Calculated properties

TiSnPtSe6 in P3m1
functional: GGA-PBEsol
density of states within about 0.2 eV of the Fermi energy: 0.203 states/eV per atom

SrMgS2O8 in R-3, ε_biax = -1.5% in the (0001) plane
functional: HISS
cell volume per atom: 11.6 Å3/atom

SrSnHgO2Br2 in Cm, in the SrSnHgO2Cl2 lattice
functional: GGA-PBEsol
lowest zone-centre optic mode frequency (negative when imaginary): 56.37 cm^-1
average ε_∞: 5.640
directionally averaged long-wavelength refractive index: 2.375

Ru2TiCN2 in I4/mmm, on the lattice of Hf2TiCN2
functional: r²SCAN
density of states within about 0.2 eV of the Fermi energy: 0.771 states/eV per atom
spin polarization around the Fermi energy: -65.17 %
largest atomic spin magnetic moment: 1.131 μ_B

Sr3Al2As3P in C2, under uniaxial strain of +1.2% in the [100] direction
functional: PET-OMat-S (machine-learned potential)
cell volume per atom: 27.0 Å3/atom

Nb3Rh in Pm-3n, ε_biax = -1% in the (111) plane
functional: HSE
theoretical VBM–CBM gap: 0.00 eV
lab value: unstrained Nb3Rh (A15, Pm-3n): band gap 0 eV (a metal, no gap)

Sc2SiGeSe6 in R3, ε_biax = -1.5% in the (0001) plane
functional: r2SCAN+D3(BJ)
remark: without LO-TO splitting
highest optical phonon frequency at Γ: 468 cm^-1

Hf3TiPd2 in P4mm
functional: HSE03
density of states within about 0.4 eV of the Fermi energy: 0.592 states/eV per atom